Q: What does LDA give for Ge3 N2 (space group R-3m, #166)?
A: The density of states within about 0.2 eV of the Fermi level is 0.293 states/eV per atom.

Task: estimate the r²SCAN result for Hf1 Pd1 Ti1 Zr1 (space group P4mm, #99).
Answer: density of states within about 0.2 eV of the Fermi level 0.902 states/eV per atom, mean Fermi velocity 3.056 10⁵ m/s, Drude plasma energy (mean over directions) 3.769 eV, Drude plasma energy (in the basal plane) 3.957 eV, resistivity times mean free path, ρλ (mean over directions) 12.92 10⁻¹⁶ Ω m² and resistivity times mean free path, ρλ (in the basal plane) 12.14 10⁻¹⁶ Ω m²

Q: What does r²SCAN give for RhAl3 (space group Pm-3n)?
A: The density of states within about 0.2 eV of the Fermi level is 0.155 states/eV per atom.

Task: estimate the HSE06 result for SrAu3 (space group R-3m) (on the lattice of SrZn3).
Answer: density of states within about 0.2 eV of the Fermi level 0.206 states/eV per atom and mean Fermi velocity 9.599 10⁵ m/s

Task: estimate the PBEsol result for ZnSn2 (space group Fm-3m) (remark: doubtful: the k-mesh, or the interpolation on it, may be too coarse).
Answer: density of states within about 0.2 eV of the Fermi level 0.182 states/eV per atom and mean Fermi velocity 6.635 10⁵ m/s

Q: What does r2SCAN+D4 give for Ag4 Cd1 N2 (space group R-3m, #166)?
A: The density of states within about 0.2 eV of the Fermi level is 0.252 states/eV per atom.

Q: What does GAM give for Al5 Ta3 (space group Cmmm, #65)?
A: The density of states within about 0.2 eV of the Fermi level is 0.493 states/eV per atom, the shear modulus (Hill average) is 84.54 GPa, the Young's modulus (Hill average) is 215.5 GPa, the Poisson's ratio (Hill average) is 0.275, the longitudinal speed of sound in a polycrystal is 5.570 km/s and the transverse speed of sound in a polycrystal is 3.104 km/s.

Q: What does r²SCAN give for LaIr2B2C (space group I4/mmm)?
A: The density of states within about 0.2 eV of the Fermi level is 0.384 states/eV per atom.